DFT results

Q: What does r2SCAN+rVV10 give for the band of the O-H stretch of weakly hydrogen-bonded OH bonded to Si (the lower in wavenumber of 2 such; 2 modes per cell) at the reacting site before the step O-H* + HfI4 → O-HfI3* + HI on OH-terminated α-cristobalite SiO2(101) with 4.9 single Si-OH groups per nm² (simulation cell of 1.6 nm²) (remark: not checked against measurements)?
A: The absolute IR intensity A per cell (E-field perpendicular to the surface) is 37 km/mol.

Task: estimate the rev-vdW-DF2 result for the band of the Si-H stretch of SiH bonded to three Si (2 modes per cell) beside the reacting site before the step Ge2H6(g) → GeH3* + GeH3* (at two bonded surface atoms (bare Ge and bare Ge)) on otherwise H-terminated Si(110) (simulation cell of 1.3 nm²) (remark: not checked against measurements).
Answer: absolute IR intensity A per cell (E-field perpendicular to the surface) 20 km/mol

Q: What does DFT (PBEsol) give for the band of the antisymmetric N-H stretch of NH2 bonded to Hf and N (one mode per cell) at the reacting site after the step N-HfCl3* + N2H4 → N-HfCl2(NHNH2)* + HCl (earlier: HfCl4 binds at N-H and loses Cl as HCl) on β-Si3N4(0001) with surface densities of 6.0 nm⁻² for NH2 and 6.0 nm⁻² for NH (simulation cell of 1.5 nm²) (remark: not checked against measurements; the product may have lower forms; rough, from few k-points)?
A: The integrated IR absorption intensity per cell, summed over both in-plane polarisations is 6.4 km/mol.